Computed values

Within r²SCAN+rVV10, CCoLa₂Pt in No. 123 is found to have a density of states within about 0.2 eV of the Fermi level of 0.483 states/eV per atom. Within PBEsol, Nb₂Se₃ in No. 11 (+1.2% biaxial strain in the (100) plane) is found to have a density of states within about 0.2 eV of the Fermi level of 0.479 states/eV per atom, an energy relative to the unstrained cell of 2.612 meV/atom and a mean in-plane stress, positive in tension of 1.883 GPa. Within OFR2, CaO₂Ta in No. 12 is found to have a density of states within about 0.2 eV of the Fermi level of 0.244 states/eV per atom and a mean Fermi velocity of 6.565 10⁵ m/s. Sn2PtTe6 in P-3m1 (-1.2% biaxial strain in the (10-10) plane) was studied in rev-vdW-DF2, where its density of states within about 0.2 eV of the Fermi level equals 0.526 states/eV per atom and its mean in-plane stress, positive in tension equals -0.834 GPa. Sc3CuO in Cmcm (at 1.5 GPa) was studied in SOGGA, where its density of states within about 0.2 eV of the Fermi level equals 0.869 states/eV per atom. Within PBEsol, Mn6GaGe in P4/mmm (remark: not the ground state) is found to have a density of states within about 0.2 eV of the Fermi level of 1.218 states/eV per atom, a spin polarisation near the Fermi level of 50.94 %, a largest spin moment on one atom of 1.618 μB, a magnetocrystalline anisotropy (positive for an easy axis) of 0.136 meV/atom, a magnetocrystalline anisotropy per volume (positive for an easy axis) of 1.879 MJ/m³ and an orbital moment of the most magnetic element of 0.015 μB. Within r²SCAN+rVV10, CCr₂La₂Si₂ in No. 139 (at 6 GPa) is found to have a density of states within about 0.2 eV of the Fermi level of 0.781 states/eV per atom. Within HSE03+SOC, Cs2NaZnF6 in Fm-3m (+1% biaxial strain in the (111) plane) (remark: doubtful: the average over energy may be far from the value at the Fermi level itself, and can even change the other way) is found to have a density of states within about 0.2 eV of the Fermi level of 0.875 states/eV per atom. Within HSE06, Hf5MoRu4 in P4/mmm is found to have a density of states within about 0.2 eV of the Fermi level of 0.358 states/eV per atom. Al₄NiPt₂Ru in No. 65 was studied in PBEsol, where its density of states within about 0.2 eV of the Fermi level equals 0.335 states/eV per atom. Ru₂W₃ in No. 166 was studied in LDA, where its density of states within about 0.2 eV of the Fermi level equals 0.721 states/eV per atom. Within SCAN, GePd₄Si in No. 123 is found to have a density of states within about 0.2 eV of the Fermi level of 0.295 states/eV per atom. Al₄AsN₂Sb in No. 115 was studied in PBEsol, where its density of states within about 0.2 eV of the Fermi level equals 0.283 states/eV per atom. Within SOGGA, Ba2CaRuSe6 in I4/m (+2.4% biaxial strain in the (001) plane, other dimensions held) is found to have a density of states within about 0.2 eV of the Fermi level of 0.679 states/eV per atom, a spin polarisation near the Fermi level of -37.78 % and a largest spin moment on one atom of 0.740 μB. C₂HfV₂ in No. 156 (on the lattice of HfTi2C2) was studied in PBEsol, where its density of states within about 0.2 eV of the Fermi level equals 0.795 states/eV per atom, its spin polarisation near the Fermi level equals 1.98 % and its largest spin moment on one atom equals 0.746 μB. Within PBEsol, Co₅MnSb in No. 123 is found to have a density of states within about 0.2 eV of the Fermi level of 1.230 states/eV per atom, a spin polarisation near the Fermi level of 28.27 %, a largest spin moment on one atom of 1.410 μB, a magnetocrystalline anisotropy (positive for an easy axis) of -0.003 meV/atom, a magnetocrystalline anisotropy per volume (positive for an easy axis) of -0.037 MJ/m³ and an orbital moment of the most magnetic element of 0.017 μB. Within OFR2, Fe₄NiPt in No. 191 is found to have a density of states within about 0.2 eV of the Fermi level of 1.263 states/eV per atom, a spin polarisation near the Fermi level of 3.34 % and a largest spin moment on one atom of 2.171 μB. B₂CeCo₃ in No. 191 (+3% biaxial strain in the (0001) plane, other dimensions held) was studied in PBEsol+SOC, where its density of states within about 0.2 eV of the Fermi level equals 0.761 states/eV per atom. Within PBEsol, Pd₃Si₄Y₂Zn in No. 115 (+2% biaxial strain in the (001) plane, other dimensions held) is found to have a density of states within about 0.2 eV of the Fermi level of 0.305 states/eV per atom, an energy relative to the unstrained cell of 11.00 meV/atom and a mean in-plane stress, positive in tension of 5.030 GPa. Co₇Pd₃ in No. 12 was studied in PBEsol, where its density of states within about 0.2 eV of the Fermi level equals 1.034 states/eV per atom, its spin polarisation near the Fermi level equals -72.68 % and its largest spin moment on one atom equals 1.819 μB. Within PBEsol, Ag₂Ba₃Bi₄ in No. 12 is found to have a density of states within about 0.2 eV of the Fermi level of 0.311 states/eV per atom, a shear modulus (Hill average) of 15.21 GPa, a Young's modulus (Hill average) of 39.83 GPa, a Poisson's ratio (Hill average) of 0.310, a longitudinal speed of sound in a polycrystal of 2.641 km/s and a transverse speed of sound in a polycrystal of 1.387 km/s. Mg3Cu2Zn in Cmmm was studied in PBEsol, where its density of states within about 0.2 eV of the Fermi level equals 0.308 states/eV per atom. IrRh2CoAl4 in R-3m was studied in LAK, where its density of states within about 0.2 eV of the Fermi level equals 0.346 states/eV per atom. Within HSE06, Al₂CoGa in No. 63 is found to have a density of states within about 0.2 eV of the Fermi level of 0.232 states/eV per atom. Within AM05, Au₆InSn in No. 65 (+2.25% shear strain between [100] and [010]) is found to have a density of states within about 0.2 eV of the Fermi level of 0.371 states/eV per atom. CuGa₂Te₄Tl in No. 121 was studied in LDA, where its density of states within about 0.2 eV of the Fermi level equals 0.551 states/eV per atom. Ni₆SbTi in No. 123 was studied in r²SCAN, where its density of states within about 0.2 eV of the Fermi level equals 0.507 states/eV per atom. Mn₂S₄Ti in No. 8 (+1.6% biaxial strain in the (001) plane) was studied in r²SCAN, where its density of states within about 0.2 eV of the Fermi level equals 0.243 states/eV per atom, its spin polarisation near the Fermi level equals 74.65 %, its largest spin moment on one atom equals 4.355 μB, its energy relative to the unstrained cell equals 2.797 meV/atom and its mean in-plane stress, positive in tension equals 1.673 GPa. AgIr₂Ru₄ in No. 44 was studied in PBEsol, where its density of states within about 0.2 eV of the Fermi level equals 0.965 states/eV per atom. Within PBEsol, La3Sn4Ge2 in C2/m (on the lattice of La3Al4Ge2) is found to have a density of states within about 0.2 eV of the Fermi level of 0.609 states/eV per atom. Within r²SCAN+D4, MgZnSiAl2 in I4mm (+3% uniaxial strain along [110]) is found to have a density of states within about 0.2 eV of the Fermi level of 0.300 states/eV per atom, an energy relative to the unstrained cell of 3.349 meV/atom and a uniaxial stress, positive in tension of 2.071 GPa. Bi2O2Te in I4/mmm (+3% shear strain between [100] and [001]) was studied in PBEsol, where its density of states within about 0.2 eV of the Fermi level equals 0.057 states/eV per atom, its energy relative to the unstrained cell equals 1.810 meV/atom and its shear stress equals 0.967 GPa.